DFT results

Si27C18O45H54 model of organosilicate glass (SiCOH) with a methyl-to-silicon ratio of 2:3, reaction Si-CH3 + CH3OH → Si-OCH3 + CH4 of one molecule with one Si-CH3 bond, one representative 1.83 Å Si–C bond, first shell of attacked Si: 3 O + 1 C, of leaving C: 3 H + 1 Si at 109°, 111° and 112° from the bond, values at the reaction saddle point; r2SCAN+rVV10 (remark: the glass is a bond-switching model); attacked-Si Bader charge: 3.19 e; net Bader charge on the departing C: -0.61 e; Bader charge of the oxygen from the molecule: -1.32 e; net atomic charge of the transferred H from Bader analysis: 0.53 e
hydrogenated amorphous silicon (a-Si:H) containing 10% hydrogen (H12Si108 supercell), reaction Si-H + H2 → Si-H + H2 of one molecule with one Si-H bond, at one 1.49 Å bond picked as typical, with the attacked Si bonded to 1 H and 3 Si, and the leaving H to 1 Si, with the molecule beside it, before it reacts; r2SCAN+rVV10 (remark: a learned potential made the glass); attacked-Si Bader charge: 0.72 e; net Bader charge on the departing H: -0.62 e; QTAIM charge of the molecule's attacking H atom: -0.04 e; net atomic charge of the transferred H from Bader analysis: 0.00 e
borophosphosilicate glass with a 3:2:14 molar ratio of boron to phosphorus to silicon (model composition Si28B6P4O75), reaction Si-O + H2 → Si-H + H-O of one molecule with one Si-O bond, at one 1.62 Å bond picked for a low product, with the attacked Si bonded to 4 O, and the leaving O to 1 B and 1 Si at an angle of 121° to the bond, at the transition state; r2SCAN+rVV10 (remark: the glass is a bond-switching model; other bonds change too); attacked-Si Bader charge: 3.21 e; net Bader charge on the departing O: -1.51 e; QTAIM charge of the molecule's attacking H atom: -0.52 e; net atomic charge of the transferred H from Bader analysis: 0.47 e
hydrogenated amorphous silicon carbonitride (SiCN:H) with 21% H (modelled as Si46N32C26H28), reaction Si-C + H2O → Si-OH + H-C of one molecule with one Si-C bond, at one 1.92 Å bond picked for a low transition state, with the attacked Si bonded to 2 N and 2 C, and the leaving C to 1 H and 3 Si at angles of 84°, 111° and 113° to the bond, with the molecule beside it, before it reacts; r2SCAN+rVV10 (remark: the glass is a bond-switching model); attacked-Si Bader charge: 3.00 e; net Bader charge on the departing C: -2.12 e; Bader charge of the oxygen from the molecule: -1.43 e; net atomic charge of the transferred H from Bader analysis: 0.62 e
glassy Si4O5N2, reaction Si-O + H2O → Si-OH + H-O of one molecule with one Si-O bond, initial state with the molecule adjacent, one site selected for a low TS, site geometry: d(Si–O) = 1.64 Å, ∠Si–O–Si = 94°, neighbors: 3 O + 1 N (attacked Si), 2 Si (leaving O); r2SCAN+rVV10 (remark: a learned potential made the glass); attacked-Si Bader charge: 3.21 e; net Bader charge on the departing O: -1.61 e; Bader charge of the oxygen from the molecule: -1.26 e; net atomic charge of the transferred H from Bader analysis: 0.63 e
amorphous SiBCN with 8 at.% H (Si28B24N54C8H10 model), reaction Si-N + HF → Si-F + H-N of one molecule with one Si-N bond, at one 1.86 Å bond picked for a low transition state, with the attacked Si bonded to 3 N and 1 C, and the leaving N to 3 Si at angles of 107° and 119° to the bond, at the transition state; r2SCAN+rVV10 (remark: the glass is a bond-switching model; the attacked bond doesn't fully break); attacked-Si Bader charge: 2.89 e; net Bader charge on the departing N: -2.13 e; Bader charge of the fluorine from the molecule: -0.80 e; net atomic charge of the transferred H from Bader analysis: 0.61 e
amorphous MgSiO3, reaction Si-O + H2O → Si-OH + H-O of one molecule with one Si-O bond, at one 1.71 Å bond picked for a low product, with the attacked Si bonded to 4 O, and the leaving O to 2 Si and 1 Mg at angles of 112° and 112° to the bond, in the product; r2SCAN+rVV10 (remark: a learned potential made the glass; other bonds change too); attacked-Si Bader charge: 3.22 e; net Bader charge on the departing O: -1.48 e; Bader charge of the oxygen from the molecule: -1.55 e; net atomic charge of the transferred H from Bader analysis: 0.64 e
PSG with a 1:8 P:Si atomic ratio (modeled as Si32P4O74), reaction Si-O + HF → Si-F + H-O of one molecule with one Si-O bond, IS, molecule beside a single 1.62 Å bond chosen for low ETS, 4 O around the attacked Si and 2 Si around the leaving O, whose other bond lies at 132° to this one; r2SCAN+rVV10 (remark: the glass is a bond-switching model); attacked-Si Bader charge: 3.27 e; net Bader charge on the departing O: -1.62 e; Bader charge of the fluorine from the molecule: -0.81 e; net atomic charge of the transferred H from Bader analysis: 0.76 e
glassy Si2N2O, reaction Si-N + H2 → Si-H + H-N of one molecule with one Si-N bond, at one 1.73 Å bond picked as typical, with the attacked Si bonded to 1 O and 3 N, and the leaving N to 3 Si at angles of 86° and 119° to the bond, before the molecule comes; r2SCAN+rVV10 (remark: a learned potential made the glass); attacked-Si Bader charge: 3.12 e; net Bader charge on the departing N: -2.34 e
FSG (SiOF) with 7 at.% F (modeled as Si36F8O68), reaction Si-O + HCl → Si-Cl + H-O of one molecule with one Si-O bond, at one 1.59 Å bond picked as typical, with the attacked Si bonded to 1 F and 3 O, and the leaving O to 2 Si at an angle of 153° to the bond, at the transition state; r2SCAN+rVV10 (remark: the glass is a bond-switching model; the attacked bond doesn't fully break); attacked-Si Bader charge: 3.21 e; net Bader charge on the departing O: -1.54 e; Bader charge of the chlorine from the molecule: -0.74 e; net atomic charge of the transferred H from Bader analysis: 0.68 e
amorphous Si40C44H60 (SiC:H, [H] = 42 at.%), reaction Si-Si + H2 → Si-H + H-Si of one molecule with one Si-Si bond, at one 2.41 Å bond picked as typical, with the attacked Si bonded to 3 C and 1 Si, and the leaving Si to 3 C and 1 Si at angles of 100°, 104° and 118° to the bond, before the molecule comes; r2SCAN+rVV10 (remark: the glass is a bond-switching model); attacked-Si Bader charge: 2.09 e; net Bader charge on the departing Si: 1.99 e
OSG network (SiCOH) of composition Si32C16O48H32 whose bridging units are 25% CH2, reaction Si-C + HCl → Si-Cl + H-C of one molecule with one Si-C bond, reactant complex at a single typical site: bond length 1.86 Å, Si under attack with 2 O and 2 C neighbors, departing C with 2 H and 2 Si neighbors at 107°, 110° and 115° to the bond; r2SCAN+rVV10 (remark: the glass is a bond-switching model); attacked-Si Bader charge: 3.04 e; net Bader charge on the departing C: -1.44 e; Bader charge of the chlorine from the molecule: -0.44 e; net atomic charge of the transferred H from Bader analysis: 0.40 e
a-SiO2 with OH:Si = 1:6 (Si36O75H6 cell), reaction Si-OH + H2 → Si-H + H2O of one molecule with one Si-OH bond, at one 1.62 Å bond picked as typical, with the attacked Si bonded to 4 O, and the leaving O to 1 H and 1 Si at an angle of 116° to the bond, with the molecule beside it, before it reacts; r2SCAN+rVV10 (remark: the glass is a bond-switching model); attacked-Si Bader charge: 3.26 e; net Bader charge on the departing O: -1.44 e; QTAIM charge of the molecule's attacking H atom: 0.00 e; net atomic charge of the transferred H from Bader analysis: 0.00 e
amorphous SiOCN with 11 at.% H (Si40O40N18C10H14 model), reaction Si-N + NH3 → Si-NH2 + H-N of one molecule with one Si-N bond, at one 1.75 Å bond picked for a low transition state and for a low product, with the attacked Si bonded to 2 O and 2 N, and the leaving N to 3 Si at angles of 125° and 126° to the bond, before the molecule comes; r2SCAN+rVV10 (remark: the glass is a bond-switching model); attacked-Si Bader charge: 3.18 e; net Bader charge on the departing N: -2.29 e
glassy SiO2, reaction Si-O + H2 → Si-H + H-O of one molecule with one Si-O bond, at the top of the barrier, for one 1.65 Å bond picked for a low TS, first shell of attacked Si: 4 O, of leaving O: 2 Si, angle at that O: 157°; r2SCAN+rVV10 (remark: a learned potential made the glass); attacked-Si Bader charge: 3.21 e; net Bader charge on the departing O: -1.52 e; QTAIM charge of the molecule's attacking H atom: -0.48 e; net atomic charge of the transferred H from Bader analysis: 0.42 e
hydrogenated amorphous silicon carbonitride (SiCN:H) with 39% H (modelled as Si36N22C28H54), reaction Si-CH3 + CH3OH → Si-OCH3 + CH4 of one molecule with one Si-CH3 bond, at one 1.86 Å bond picked for a low product, with the attacked Si bonded to 1 H, 2 N and 1 C, and the leaving C to 3 H and 1 Si at angles of 105°, 107° and 120° to the bond, before the molecule comes; r2SCAN+rVV10 (remark: the glass is a bond-switching model); attacked-Si Bader charge: 2.90 e; net Bader charge on the departing C: -0.75 e
a-SiOₓ (x = 1.75, Si40O70 model), reaction Si-O + NH3 → Si-NH2 + H-O of one molecule with one Si-O bond, at one 1.63 Å bond picked for a low product, with the attacked Si bonded to 4 O, and the leaving O to 2 Si at an angle of 139° to the bond, before the molecule comes; r2SCAN+rVV10 (remark: the glass is a bond-switching model); attacked-Si Bader charge: 3.26 e; net Bader charge on the departing O: -1.63 e
H-free a-SiO_xC_y with 9 at.% C (cell composition Si42C10O64), reaction Si-O + NH3 → Si-NH2 + H-O of one molecule with one Si-O bond, post-reaction structure for a 1.61 Å scissile bond chosen as representative, where the attacked silicon had 4 O ligands and the leaving oxygen bound 2 Si at 129° to the bond; r2SCAN+rVV10 (remark: the glass is a bond-switching model; the attacked bond doesn't fully break); attacked-Si Bader charge: 3.24 e; net Bader charge on the departing O: -1.52 e; Bader charge of the nitrogen from the molecule: -1.64 e; net atomic charge of the transferred H from Bader analysis: 0.68 e
silicon-rich amorphous SiN:H containing 13 at.% hydrogen (modeled as Si52N56H16), reaction Si-H + H2O → Si-OH + H2 of one molecule with one Si-H bond, at one 1.48 Å bond picked as typical, with the attacked Si bonded to 1 H and 3 N, and the leaving H to 1 Si, in the product; r2SCAN+rVV10 (remark: the glass is a bond-switching model); attacked-Si Bader charge: 3.15 e; Bader charge of the oxygen from the molecule: -1.46 e
amorphous Si44N62H26 (a model of SiN:H at 20 at.% H concentration), reaction Si-N + H2S → Si-SH + H-N of one molecule with one Si-N bond, at one 1.79 Å bond picked for a low transition state, with the attacked Si bonded to 1 H and 3 N, and the leaving N to 1 H and 2 Si at angles of 119° and 126° to the bond, before the molecule comes; r2SCAN+rVV10 (remark: the glass is a bond-switching model); attacked-Si Bader charge: 3.00 e; net Bader charge on the departing N: -1.95 e
methyl-terminated OSG (SiCOH) with Me/Si = 1.0 (Si22C22O33H66 cell), reaction Si-CH3 + NH3 → Si-NH2 + CH4 of one molecule with one Si-CH3 bond, before reaction, with the molecule adjacent to one 1.84 Å bond selected for low transition-state energy, the Si under attack bound to 3 O and 1 C, the leaving C to 3 H and 1 Si at 110°, 111° and 113° from the bond; r2SCAN+rVV10 (remark: the glass is a bond-switching model); attacked-Si Bader charge: 3.15 e; net Bader charge on the departing C: -0.80 e; Bader charge of the nitrogen from the molecule: -1.22 e; net atomic charge of the transferred H from Bader analysis: 0.40 e
OSG (SiCOH) with one methyl group per three Si atoms (modeled as Si30C10O55H30), reaction Si-O + HCl → Si-Cl + H-O of one molecule with one Si-O bond, at one 1.63 Å bond picked for a low product, with the attacked Si bonded to 3 O and 1 C, and the leaving O to 2 Si at an angle of 151° to the bond, with the molecule beside it, before it reacts; r2SCAN+rVV10 (remark: the glass is a bond-switching model); attacked-Si Bader charge: 3.14 e; net Bader charge on the departing O: -1.64 e; Bader charge of the chlorine from the molecule: -0.38 e; net atomic charge of the transferred H from Bader analysis: 0.37 e